Calculated properties

SiHBr3 (P63), at 4 GPa by HSE06+D3 (remark: without LO-TO splitting) → ω_max(Γ) 2373 cm-1
Lu4Co2NiZn (R-3m, No. 166) by PBEsol (remark: without LO-TO splitting) → ω_max(Γ) 171 cm-1
Pd4NiCuSn2 (Pmmm), +4.5% shear strain between [010] and [001] by MACE-MPA-0 (machine-learned potential) (remark: without LO-TO splitting) → ω_max(Γ) 197 cm-1
ZrP2O6Cl2 (P-3m1, No. 164) by SevenNet-0+D3(BJ) (machine-learned potential) (remark: without LO-TO splitting) → ω_max(Γ) 1064 cm-1